Calculated properties

compound, space group, functional, remark, alloy formation enthalpy from the Imm2 parent compounds CdZn4Se4Te and CdZn4S4Te [meV/atom]
CdZn4SeS3Te, C2, DFT (LDA), doubtful: it includes the strain energy of another functional's geometry, 5.069